Crystal & System & Theory & Remark & Result \\
\hline
diamond(001) (2×1), H-covered apart from the site & reaction PH3(g) → PH2* + H* (dissociative adsorption) at the two atoms of one dimer (bare C and bare C), surface cell area 1.01 nm² & HSE06-D3(BJ)//r2SCAN+rVV10 & r2SCAN+rVV10 missed its lab check on barriers; a lower path may exist & activation barrier from the adsorbed state 0.34 eV; transition-state energy relative to the separated reactants 0.06 eV; reverse activation energy 3.45 eV; overall reaction barrier, maximum energy rise from any state to a subsequent state 0.34 eV \\
one monolayer of PbGeSe$_2$ in the SnS structure type, oriented with Ge,Se above and Pb,Se below & uniform polarization reversal at fixed lattice & HSE06 on r2SCAN+rVV10 geometries & not checked against measurements; not at this method's own saddle & polarization switching barrier 150.74 meV per 4-atom cell \\
the gas-phase protolysis TiFI3 + HF → TiF2I2 + HI & - & transition-state theory with Eckart tunneling on ωB97M-V//ωB97X-D3(BJ) & this method missed its lab check on rates & log10 rate constant (cm3 molecule-1 s-1, 100 °C, high-P limit) -17.2; log10 rate constant (cm3 molecule-1 s-1, 200 °C, high-P limit) -16.2; log10 rate constant (cm3 molecule-1 s-1, 300 °C, high-P limit) -15.5; log10 rate constant (cm3 molecule-1 s-1, 400 °C, high-P limit) -15.0 \\
a free-standing (101) film of 6 cation layers cut from anatase (I41/amd) TiO2 & 2×1 cell, bare, doped with 1 Ca for Ti and 1 O vacancy per 39 Å² cell, dopants in the outermost cation layer & PBEsol on r2SCAN+rVV10 geometries & the same calculation in r2SCAN+rVV10 missed its lab check & energy change on moving Ca from the film's middle to the site, negative if favorable -0.960 eV per Ca \\